DFT results

Task: estimate the HSE06 hybrid DFT result for substitutional molybdenum on the carbon site (Mo_C) in 4H-SiC (on the 2b site with 4 Si neighbours at a mean 1.88 Å) (remark: less sure for a partly filled d or f shell; the host's gap may be too narrow).
Answer: (0/-) acceptor level above the valence band 3.02 eV and (0/-) acceptor level below the conduction band 0.12 eV

Task: estimate the HSE06 hybrid DFT result for substitutional sodium on the gallium site (Na_Ga) in corundum-type Ga₂O₃ (remark: the host's gap may be too narrow).
Answer: (4+/2+) transition level above the valence band 0.41 eV and (4+/2+) transition level below the conduction band 4.23 eV

Task: estimate the r2SCAN+rVV10 on r2SCAN geometries result for interstitial Ru in amorphous MgSiO₃ (mean over cells' lowest sites) (remark: not checked against measurements; a learned potential made the glass; inside a band).
Answer: (4+/3+) transition level above the valence band -0.02 eV

Q: What does HSE06 hybrid DFT give for substitutional boron on the selenium site (B_Se) in wurtzite CdSe (No. 186) (remark: spin-orbit coupling matters here, and is left out)?
A: The (3+/0) transition level above the valence band is 1.01 eV, the (3+/0) transition level below the conduction band is 0.57 eV, the (0/-) acceptor level above the valence band is 1.17 eV and the (0/-) acceptor level below the conduction band is 0.42 eV.

Task: estimate the HSE06 hybrid DFT result for substitutional cerium on the silicon site (Ce_Si) in β-Si₃N₄ (remark: less sure for a partly filled d or f shell; a charge may not be stable; the carriers may be the host's own; the host's gap may be too narrow; not checked against measurements).
Answer: (-/3-) transition level above the valence band 5.69 eV and (-/3-) transition level below the conduction band 0.08 eV

Q: What does r2SCAN+rVV10 with HSE06 band edges give for interstitial carbon (Cᵢ) in cristobalite-like GeSe₂ (No. 122) (remark: a lower state may be missing; a charge may not be stable)?
A: The (2+/+) double donor level above the valence band is 0.24 eV, the (2+/+) double donor level below the conduction band is 2.14 eV, the (+/0) donor level above the valence band is 0.44 eV, the (+/0) donor level below the conduction band is 1.94 eV, the (-/2-) double acceptor level above the valence band is 2.10 eV and the (-/2-) double acceptor level below the conduction band is 0.28 eV.

Q: What does dielectric-dependent range-separated hybrid r2SCAN give for Zr_W point defect in suspended monolayer 2H-WSe₂ (remark: such values missed their lab check)?
A: The (+/0) donor level above the valence band is 0.19 eV, the (+/0) donor level below the conduction band is 2.39 eV, the Fermi-level position of the +1/0 charge-state transition, with the vacuum level as zero is -5.58 eV, the (0/-) acceptor level above the valence band is 0.98 eV, the (0/-) acceptor level below the conduction band is 1.59 eV and the Fermi-level position of the 0/-1 charge-state transition, with the vacuum level as zero is -4.78 eV.

Task: estimate the r2SCAN meta-GGA result for interstitial gold (Auᵢ) in α-quartz SiO₂ (No. 154) (net spin 0 μB at charge +1 and 1 μB at charge 0) (remark: one charge is never the lowest (negative U); this method missed its lab check).
Answer: (+/0) donor level above the valence band 4.18 eV and (+/0) donor level below the conduction band 2.43 eV

Q: What does r2SCAN+rVV10 on r2SCAN geometries give for interstitial Al in amorphous Zn₂SiO₄ (mean over cells' lowest sites) (remark: not checked against measurements; a learned potential made the glass; charge or spin leaves the guest in some cells; a charge between them is left out, as it didn't stay on the guest)?
A: The (3+/+) transition level above the valence band is 2.10 eV.

Task: estimate the HSE06 hybrid DFT result for oxygen interstitial (O_i) in amorphous In-Zn oxide with In:Zn = 1:3 (mean over sites) (remark: a learned potential made the glass; not checked against measurements, and a related check on crystals missed).
Answer: (0/2-) transition level above the valence band 1.51 eV

Q: What does HSE06 hybrid DFT give for Sn on Al's site in InAl7N8 (Cm) (an ordered alloy, on the 2a site with 4 N neighbours at a mean 1.91 Å) (remark: a lower state may be missing; the host's gap may be too narrow; this method missed its lab check)?
A: The (+/-) transition level above the valence band is 4.03 eV and the (+/-) transition level below the conduction band is 0.52 eV.

Task: estimate the PBEsol on r2SCAN geometries result for interstitial Ga in amorphous Si₄O₅N₂ (mean over cells' lowest sites) (remark: not checked against measurements; a learned potential made the glass; charge or spin leaves the guest in some cells; inside a band).
Answer: (3+/2+) triple donor level above the valence band -0.21 eV